- monoclinic HfO2 (No. 14), W_Hf: HSE06 ZPL energy for electron capture by the +2 charge state 2.87 eV, lattice reorganization energy λ (e⁻ capture, initial q = +2) 0.96 eV, avg. phonon energy (e⁻ capture at q = +2) 87 meV, lower bound on the electron–phonon coupling strength (Huang–Rhys S) for electron capture at defect charge +2 11.0, classical electron capture barrier for charge state +2 0.96 eV, emission maximum assuming radiative electron capture by a center of charge +2 1.92 eV
- rhombohedral AlF3, As_F: DD-RSH-CAM ZPL energy for electron capture by the +2 charge state 7.78 eV, lattice reorganization energy λ (e⁻ capture, initial q = +2) 2.66 eV, avg. phonon energy (e⁻ capture at q = +2) 56 meV, lower bound on the electron–phonon coupling strength (Huang–Rhys S) for electron capture at defect charge +2 47.6, classical electron capture barrier for charge state +2 2.47 eV, emission maximum assuming radiative electron capture by a center of charge +2 5.12 eV
- wurtzite GaN (No. 186), Ta_i: r2SCAN with HSE06 band edges (remark: a lower state may be missing; an unsure finite-size correction; the guest may have taken a host atom's site) E_ZPL (hole capture, initial charge +2) 2.32 eV, E_rel (h⁺ capture at q = +2) 0.59 eV, average phonon energy for hole capture in charge state +2 72 meV, lower-bound estimate of the Huang–Rhys parameter S for hole trapping in charge state +2 8.2, classical hole capture barrier (q = +2) 1.26 eV, free-to-bound emission linewidth at room temperature (hole capture in charge state +2) 0.52 eV
- wurtzite BeO (No. 186), Hf_Be: DD-RSH-CAM E_ZPL (hole capture, initial charge +1) 7.04 eV, E_rel (h⁺ capture at q = +1) 1.24 eV, average phonon energy for hole capture in charge state +1 105 meV, lower-bound estimate of the Huang–Rhys parameter S for hole trapping in charge state +1 11.8, classical hole capture barrier (q = +1) 6.78 eV, PL peak position for radiative hole capture by the +1 charge state 5.80 eV
- bixbyite Y2O3, Sr_Y, on the 8a site with 6 O neighbours at a mean 2.28 Å: r2SCAN with HSE06 band edges + a polaron self-interaction correction (remark: this method missed its lab check on levels) ZPL energy for electron capture by the 0 charge state 4.62 eV, lattice reorganization energy λ (e⁻ capture, initial q = 0) 1.03 eV, avg. phonon energy (e⁻ capture at q = 0) 49 meV, lower bound on the electron–phonon coupling strength (Huang–Rhys S) for electron capture at defect charge 0 21.0, classical electron capture barrier for charge state 0 3.14 eV, emission FWHM at room temperature for electron capture in charge state 0 0.62 eV
- GaAl7N8 (No. 8), As_N, an ordered alloy, on the 2a site with 3 Al + 1 Ga neighbours at a mean 1.91 Å: DD-RSH-CAM ZPL energy for electron capture by the +1 charge state 4.27 eV, lattice reorganization energy λ (e⁻ capture, initial q = +1) 0.65 eV, avg. phonon energy (e⁻ capture at q = +1) 69 meV, lower bound on the electron–phonon coupling strength (Huang–Rhys S) for electron capture at defect charge +1 9.4, classical electron capture barrier for charge state +1 5.02 eV, emission maximum assuming radiative electron capture by a center of charge +1 3.62 eV
- HfZrO4 (No. 65), Cr_i: HSE06 (remark: a lower state may be missing; this method missed its lab check on levels) E_ZPL (hole capture, initial charge +2) 3.60 eV, E_rel (h⁺ capture at q = +2) 1.15 eV, average phonon energy for hole capture in charge state +2 63 meV, lower-bound estimate of the Huang–Rhys parameter S for hole trapping in charge state +2 18.4, classical hole capture barrier (q = +2) 1.29 eV, PL peak position for radiative hole capture by the +2 charge state 2.44 eV
- diamond-cubic Ge (Fd-3m), Cr on Ge's site: DD-RSH-CAM (remark: an unsure finite-size correction; this method missed its lab check on levels) ZPL energy for electron capture by the 0 charge state 0.48 eV